DFT results

* Ba2SnTe4 (P21, No. 4): r²SCAN+rVV10 total magnetic moment per atom 0.0 Bohr magnetons per atom
* Na8SiO6 (P63cm), (10-10) surface: r²SCAN γ_surf 0.6 J m⁻²
* Ba6CdNi2O18W3 (P-3m1, No. 164): r²SCAN ΔEf -2.6 eV per atom
* NiP2Zr (P4/nmm, No. 129): r²SCAN mass per unit volume 6.07 g/cm³, ΔE vs. competing phases 26 meV atom⁻¹, atomization energy per atom 5.30 eV per atom, electronic density of states at the Fermi level N(EF) 0.26 per eV per atom